First-principles data

Compound  System  Functional  Remark  Energy of the initial state relative to the neutral site alone and H2O in the gas [eV]  Energy of the final state relative to the neutral site alone and H2O in the gas [eV]
regular Si–O bond near the SiO$_{2}$/4H-SiC interface on the polar faces, model 3  0.2 Å into the amorphous SiO2 from interface 1, the Si face, (0001), of 4H-SiC against SiO2, total charge 0, reaction: Si-O + H2O → Si-OH + H-O  HSE06  one path at one site in one model; an end point may not be fully relaxed; not checked against measurements  0.00  -0.23